DFT results

Within r2SCAN+D3(BJ), a neutral Ta vacancy in TaPtTe5 [P21/m] (28-atom cell, from the pure elements) is found to have a defect formation enthalpy ΔH_f of 3.33 eV.